Calculated properties

formula & space group & method & magnetic moment per atom [μB per atom] \\
\hline
Ni4Pd2FeMn & P4/mmm & DFT-PBEsol & 1.23 \\